{"formula": "SrCuSeF", "sg": "P4/nmm, No. 129", "xc": "r²SCAN", "shortest Sr–F bond length [Å]": 2.47, "shortest Cu–Se bond length [Å]": 2.51}
{"formula": "gamma-yttrium disilicate", "case": "point defect Al_{Si}", "xc": "r2SCAN with HSE06 band edges", "remark": "further charges may be stable", "number of unpaired spins in charge state 0": 1, "number of unpaired spins in charge state -1": 0.00}
{"formula": "potassium cobalt oxide K₆Co₂O₅", "sg": "P4₂/mnm, No. 136", "case": "(110) surface, CoO₂-terminated, with 4 K beneath, from the bulk band edges", "xc": "HSE", "electron affinity [eV]": 0.30}
{"formula": "BaSbO2Cl", "sg": "Cmcm", "case": "Eu on Sb's site, in the growth that favours it most", "xc": "r2SCAN with HSE06 band edges", "remark": "further charges may be stable", "defect formation energy at mid-gap [eV]": 1.07}
{"formula": "(001)-oriented ordered NiGe₀.₁₂₅Si₀.₈₇₅ surface", "sg": "P1̄, No. 2", "case": "Ni₄GeSi₃-terminated, with Ni₄Si₄ beneath", "xc": "r²SCAN", "surface energy per unit area [J/m²]": 1.85}
{"formula": "strontium magnesium molybdate", "sg": "I4/m, No. 87", "case": "point defect Va_{Mo}, in the growth that favours it most", "xc": "r2SCAN with HSE06 band edges", "remark": "further charges may be stable", "defect formation energy of the -2 charge state for E_F at the valence band edge [eV]": 11.40, "defect formation energy of the -3 charge state for E_F at the valence band edge [eV]": 14.12, "defect formation energy of the -4 charge state for E_F at the valence band edge [eV]": 16.93, "defect formation energy of the -5 charge state for E_F at the valence band edge [eV]": 19.32, "defect formation energy of the -6 charge state for E_F at the valence band edge [eV]": 21.87}
{"formula": "yttrium scandium oxide Y₃ScO₆", "sg": "Ia3̄, No. 206", "xc": "r2SCAN with HSE06 band edges", "remark": "only lower bounds", "Fermi-level limit for hole doping measured upward from the top of the valence band [eV]": 0.71, "E_C − E_F at the n-type dopability limit [eV]": -0.12}
{"formula": "FeCoP", "sg": "Pnma", "case": "(210) surface, ending in P over Fe", "xc": "r²SCAN", "electron work function [eV]": 4.75}
{"formula": "SrZnAsF", "sg": "P4/nmm", "case": "(101) surface, ending in Sr over ZnF, from the bulk band edges", "xc": "r²SCAN", "electron affinity [eV]": 1.59}
{"formula": "double perovskite Sr₂InNbO₆", "sg": "P2₁/c, No. 14", "case": "point defect N_{O}, site 4e at 0.19 0.21 0.46", "xc": "r2SCAN with HSE06 band edges", "remark": "further charges may be stable", "(3+/2+) thermodynamic transition level above the valence band edge [eV]": 1.37, "(3+/2+) thermodynamic transition level below the conduction band edge [eV]": 3.91, "(2+/0) thermodynamic transition level above the valence band edge [eV]": 1.70, "(2+/0) thermodynamic transition level below the conduction band edge [eV]": 3.57, "(0/1-) thermodynamic transition level above the valence band edge [eV]": 1.92, "(0/1-) thermodynamic transition level below the conduction band edge [eV]": 3.35}
{"formula": "Cd0.75Sn0.25S", "sg": "P63mc", "case": "random alloy", "xc": "HSE", "remark": "The cell didn't keep the structure that is given, since its atoms moved up to 2.0 Å from their sites and it was strained by 5%, so its values are those of a distorted form", "computed energy band gap [eV]": 1.66}
{"formula": "platinum tetrafluoride", "sg": "Fdd2, No. 43", "xc": "r²SCAN", "shortest Pt–F bond length [Å]": 1.88}
{"formula": "niobium cobalt phosphide Nb₄CoP", "sg": "P4/mcc, No. 124", "case": "(101) surface, terminated by 2 Nb, with CoP beneath", "xc": "r²SCAN", "surface energy per unit area [J/m²]": 2.40}
{"formula": "wurtzite gallium antimonide", "case": "point defect Sbᵢ, in the growth that favours it most", "xc": "r2SCAN+rVV10 with HSE06 band edges", "defect formation energy of the +1 charge state for E_F at the valence band edge [eV]": 2.83, "defect formation energy of the 0 charge state for E_F at the valence band edge [eV]": 3.06, "defect formation energy of the -1 charge state for E_F at the valence band edge [eV]": 3.66, "defect formation energy of the -2 charge state for E_F at the valence band edge [eV]": 5.20, "defect formation energy of the -3 charge state for E_F at the valence band edge [eV]": 5.59}
{"formula": "cubic Y2O3", "sg": "Ia-3", "case": "Ge on Y's site next to a vacancy of Y", "xc": "r²SCAN", "remark": "Ge_Y–v_Y(+2) can rearrange into a lower defect; the host may rearrange around Ge_Y–v_Y(+2); a lower state of Ge_Y–v_Y(+2) may be missing; the host may rearrange around Ge_Y–v_Y(+1)", "(2+/1+) thermodynamic transition level above the valence band edge [eV]": -0.39}
{"formula": "ordered Mg₀.₅Zn₀.₅Te", "sg": "I4̄2d, No. 122", "case": "point defect Va_{Te}", "xc": "r2SCAN+rVV10 with HSE06 band edges", "remark": "further charges may be stable", "number of unpaired spins in charge state +2": 0.00, "number of unpaired spins in charge state 0": 0.00, "number of unpaired spins in charge state -1": 1, "number of unpaired spins in charge state -2": 0.00}
{"formula": "4H-SiC", "sg": "P63mc", "case": "(10-10) surface, ending in SiC over Si2C2, from the bulk band edges", "xc": "HSE", "valence band maximum below the vacuum level [eV]": 6.19, "observed": "SiC (phase not stated): ionisation energy = 6.5 eV (approximate value)"}
{"formula": "BaTe3", "sg": "P-421m", "case": "Te vacancy, site 4e at 0.2 0.7 0.5, in the growth that favours it most", "xc": "r2SCAN+rVV10 with HSE06 band edges", "remark": "further charges may be stable", "defect formation energy at mid-gap [eV]": 0.94}
{"formula": "SnTe₃O₈", "sg": "Ia3̄, No. 206", "case": "point defect Cl_{O}, site 48e at 0.07 0.14 0.6", "xc": "r2SCAN with HSE06 band edges", "(1+/1-) thermodynamic transition level above the valence band edge [eV]": 3.21, "(1+/1-) thermodynamic transition level below the conduction band edge [eV]": 1.44}
{"formula": "strontium chromium fluoride SrCrF₄", "sg": "I4/mcm, No. 140", "case": "(101) surface, F-terminated, with Cr beneath, from the bulk band edges", "xc": "HSE", "valence band maximum below the vacuum level [eV]": 6.11}
{"formula": "InGa7N8", "sg": "Cm", "case": "N vacancy, site 2a at 0.69 0 0.0", "xc": "r2SCAN with HSE06 band edges", "remark": "further charges may be stable", "(3+/1+) thermodynamic transition level above the valence band edge [eV]": 0.61, "(3+/1+) thermodynamic transition level below the conduction band edge [eV]": 2.08, "(1+/0) thermodynamic transition level above the valence band edge [eV]": 2.67, "(1+/0) thermodynamic transition level below the conduction band edge [eV]": 0.02}
{"formula": "manganese rhodium germanide MnRhGe", "sg": "Ima2, No. 46", "case": "(011) surface, terminated by 2 Rh, with 2 Ge, Mn and Mn beneath and, on the other side, Ge-terminated, with Mn₂Rh₂, Ge, 2 Rh, 2 Ge, Mn and Mn beneath", "xc": "r²SCAN", "averaged surface energy E_surf [J/m²]": 1.83, "mean tensile surface stress τ (in-plane average) [N/m]": 2.3}
{"formula": "rutile tin dioxide", "sg": "P4₂/mnm, No. 136", "case": "N_{O}–Ta_{Sn} center", "xc": "HSE", "remark": "N_O–Ta_Sn(+6) may not be converged; the host may rearrange around N_O–Ta_Sn(+6)", "metastable (6+/5+) thermodynamic transition level above the valence band edge [eV]": 1.15, "metastable (6+/5+) thermodynamic transition level below the conduction band edge [eV]": 1.69}
{"formula": "barium strontium titanium oxide Ba₂SrTi₃O₉", "sg": "Cmm2, No. 35", "case": "(110) surface, terminated by half a layer of SrO, with TiO₂ beneath", "xc": "r²SCAN", "surface energy per unit area [J/m²]": 1.17}
{"formula": "(100)-oriented arsenopyrite-type RuSbTe surface", "case": "Te-terminated, with Ru beneath", "xc": "r²SCAN", "outward relaxation of surface Te atoms relative to the slab center [Å]": -0.10}
{"formula": "lanthanum tritelluride", "sg": "Cmcm, No. 63", "case": "La hopping between interstitial positions, path: the easiest", "xc": "r2SCAN+rVV10 on a learned potential's paths", "migration energy ΔE_m [eV]": 0.10}
{"formula": "Sr₂Bi₂O₂S₃", "sg": "C2/m, No. 12", "case": "point defect Va_{Bi}", "xc": "r2SCAN with HSE06 band edges", "remark": "further charges may be stable", "photoluminescence linewidth at 300 K for recombination of a conduction-band electron with the defect in charge state -2 [eV]": 0.46}
{"formula": "lanthanum rhodium silicide LaRh₃Si₂", "sg": "Imma, No. 74", "case": "(110) surface, terminated by half a layer of Rh, with Si beneath", "xc": "r²SCAN", "electron work function [eV]": 4.10}
{"formula": "Bi(BF₄)₃", "sg": "P6₃/m, No. 176", "case": "point defect Si_{B}, in the growth that favours it most", "xc": "r2SCAN with HSE06 band edges", "remark": "further charges may be stable", "defect formation energy at mid-gap [eV]": -0.18}
{"formula": "copper mercury indium sulfide Cu₂HgIn₂S₅", "sg": "Cm, No. 8", "case": "point defect Hᵢ, in the growth that favours it most", "xc": "r2SCAN with HSE06 band edges", "defect formation energy at mid-gap [eV]": 1.08}
{"formula": "(110)-oriented ordered MgSe₀.₂S₀.₈ surface", "sg": "I4/mmm, No. 139", "case": "Mg₅SeS₄-terminated, with Mg₅SeS₄ beneath, from the bulk band edges", "xc": "HSE", "valence band maximum below the vacuum level [eV]": 5.80}
{"formula": "GdScO3", "sg": "P63/mmc", "case": "(10-11) surface, ending in half a plane of Gd over 2 O, from the bulk band edges", "xc": "r²SCAN", "valence band maximum below the vacuum level [eV]": 4.76}